Computed values

compound & space group & system & method & remark & energy relative to the I41/amd structure [meV/atom] \\
\hline
MoGa & R$\bar{3}$m & - & vdW-DF-C09 & doubtful: it includes the strain energy of another functional's geometry & -99.43 \\
IrPt & R$\bar{3}$m & - & RPA@r2SCAN & doubtful: it includes the strain energy of another functional's geometry & 23.77 \\
ordered Hf$_{0.5}$Zr$_{0.5}$O$_2$ & Cmmm & - & DFT-r2SCAN & - & -19.38 \\
AuAg & I4$_1$/amd & initial structure Fddd & RPA@r2SCAN & - & 0.110 \\